r2SCAN predicts that LaTi2NiPd [I4mm] has a calculated density of 6.815 g/cm3, a ⟨d_NN⟩ of 2.652 Å, an a of 4.336 Å, a c-axis lattice parameter of 10.36 Å and an avg. NN distance at the Ni site (5 neighbors) of 2.484 Å.

r2SCAN gives Hf4Cr [I4/m] (at 6 gigapascals) an a of 7.648 Å, a c-axis lattice parameter of 3.257 Å, a calculated density of 13.36 g/cm3, a ⟨d_NN⟩ of 2.706 Å and an avg. NN distance at the Cr site (8 neighbors) of 2.706 Å.